Simulation summary

a shorted capacitor of polar (Pca21) ZrO2 (001) between Mo(110) electrodes (8 cation planes thick, bcc Mo strained to fit the film, abrupt single-domain model, polarization counted from cubic fluorite, polarized from bottom to top, with one O moved from the film's outermost layer into the electrode at the bottom interface, one per 80 Å², neutral cell) was studied in r2SCAN+rVV10 (remark: not checked against measurements), where its number of electrons that the defect gives the bottom electrode's own atoms (Bader) equals -0.11, its number of electrons that the defect gives the top electrode's own atoms (Bader) equals -0.05, its Bader charge of the moved O equals -1.14 e and its depth of the moved O past the electrode's first metal plane equals 0.71 Å.
a ferroelectric Pca2_1 Hf0.5Zr0.5O2(001) film sandwiched between Zr(0001) electrodes under short-circuit conditions (8 cation planes thick, ordered alloy, hcp Zr strained to fit the film, abrupt single-domain model, polarization counted from cubic fluorite, polarized from bottom to top, with one O moved from the film's outermost layer into the electrode at the top interface, one per 79 Å², neutral cell) was studied in r2SCAN+rVV10 (remark: not checked against measurements; the electrode is strained by up to 6.6%; an electrode reconstructed), where its number of electrons that the defect gives the bottom electrode's own atoms (Bader) equals -0.02, its number of electrons that the defect gives the top electrode's own atoms (Bader) equals -0.99, its Bader charge of the moved O equals -1.49 e and its depth of the moved O past the electrode's first metal plane equals 1.06 Å.